Formula  Space group  Theory  Result  expt.
B19 AuCd  Pmma  DFT (LDA)  density ρ 14.61 g/cm3; Fermi-level density of states 0.28 per eV per atom  AuCd (trigonal, P31m): density = 14.02 g/cm³ (298 K, X-ray density, X-ray diffraction)
Cu2ZrTeI4  I4/m  r2SCAN+rVV10  magnetization M 0.00 Bohr magnetons per atom  -